Simulation summary

formula & symmetry & system & method & remark & specific surface energy [J m⁻²] \\
\hline
(100) ScYTe surface & P4/nmm, No. 129 & 8.4 Å thin film & r2SCAN+SOC & doubtful: it includes the strain energy of another functional's geometry & 0.9 \\
(110) ZnPd₂Fe surface & P4/mmm, No. 123 & 7.8 Å thin film & GGA-PBEsol & - & 1.8 \\
(010) FeSc₃C₄ surface & Immm, No. 71 & 8.6 Å thin film & r²SCAN & - & 2.4 \\
(10-10) MgCa₂S₃ surface & P-3m1, No. 164 & 10.1 Å thin film & PBEsol+D3(BJ) & doubtful: it includes the strain energy of another functional's geometry & 1.5 \\
(10-10) Cu₅Mg surface & R32, No. 155 & 5.2 Å thin film & HSE & doubtful: it includes the strain energy of another functional's geometry & 1.3 \\
(101) NiNb₄As surface & P4/mcc, No. 124 & 7.8 Å thin film & GGA-PBEsol & - & 2.3 \\
Mn3FeNi2 & P4/mmm & (110) surface, 8.1 Å film & MEAM (force field) & - & 1.3 \\
Hf2PdCu2 & P4/mbm & (101) surface, 12.3 Å film & vdW-DF3-opt2 & doubtful: it includes the strain energy of another functional's geometry & 2.1 \\
(10-11) Ag₆Pt₇ surface & R-3m, No. 166 & 4.5 Å thin film & LDA & doubtful: it includes the strain energy of another functional's geometry & 2.0 \\
Ta3Nb4Mn & P4/mmm & (110) surface, 11.3 Å film & r²SCAN & doubtful: the cells may be in different spin or electronic states, so their differences needn't come from the stated change & 2.4 \\
Hf5TaC6 & C2/m & (010) surface, 14.6 Å film & r²SCAN & - & 3.7 \\
(001) GaEu surface & C2/m, No. 12 & 15.7 Å thin film & PET-OMat-S (machine-learned potential) & - & 0.5 \\
(10-11) TlOsO₃ surface & R-3, No. 148 & 9.0 Å thin film & HSE & doubtful: it includes the strain energy of another functional's geometry & 0.1 \\
(100) Pd₂CaGeSi surface & I4mm, No. 107 & 8.4 Å thin film & GGA-PBEsol & - & 1.2 \\
(110) GaMn₂Mo surface & P4/mmm, No. 123 & 4.2 Å thin film & r²SCAN & doubtful & 1.6 \\
(001) IrPTe surface & P2₁3, No. 198 & 9.0 Å thin film & HISS & doubtful: it includes the strain energy of another functional's geometry & 1.4 \\
(110) Au₄TiMg surface & P4/mmm, No. 123 & 7.2 Å thin film & GGA-PBEsol & - & 1.2 \\
Pt7Cu5 & C2/m & (010) surface, 12.1 Å film & MEAM (force field) & - & 2.1 \\
(110) Cu₄PdPt₅ surface & P4/mmm, No. 123 & 7.7 Å thin film & HSE & doubtful: it includes the strain energy of another functional's geometry & 1.7 \\
(010) InAgMg₂S₄ surface & Cm, No. 8 & 8.1 Å thin film & HSEsol & doubtful: it includes the strain energy of another functional's geometry & 0.5 \\
Ti3MoC3 & Cmcm & (001) surface, 6.4 Å film & LDA & doubtful: it includes the strain energy of another functional's geometry & 2.2 \\
(100) Ga₂AuMgBa surface & Imm2, No. 44 & 8.9 Å thin film & HISS+SOC & doubtful: it includes the strain energy of another functional's geometry & 0.9 \\
Cr4Ga & I4/m & (101) surface, 7.9 Å film & r²SCAN & - & 3.0 \\
HfNbIn & I4mm & (110) surface, 22.6 Å film & r²SCAN & - & 1.8 \\
(100) AlCsTe₂ surface & I4/mcm, No. 140 & 13.5 Å thin film & GGA-PBEsol & - & 0.2 \\
(11-20) SrGe₂ surface & R-3m, No. 166 & 8.2 Å thin film & PET-OMAD-S (machine-learned potential) & - & 0.7 \\
(11-20) GaIrSrBa surface & R3m, No. 160 & 4.3 Å thin film & HSE & doubtful: it includes the strain energy of another functional's geometry & 0.5 \\
(110) Fe₂MoV surface & P4/mmm, No. 123 & 3.9 Å thin film & SCAN+rVV10 & doubtful: it includes the strain energy of another functional's geometry & 2.8 \\
rutile VO2 & P42/mnm & (110) surface, 6.4 Å film & HSE & doubtful: it includes the strain energy of another functional's geometry & 0.0 \\
(100) Sn₂V surface & I4/mcm, No. 140 & 10.0 Å thin film & r²SCAN & - & 1.6 \\
(110) Pd₄WV surface & P4/mmm, No. 123 & 5.8 Å thin film & PET-OMAD-S (machine-learned potential) & - & 2.2 \\
(100) In₃B₂PAs₄ surface & Imm2, No. 44 & 3.8 Å thin film & HSE & doubtful: it includes the strain energy of another functional's geometry & 0.4 \\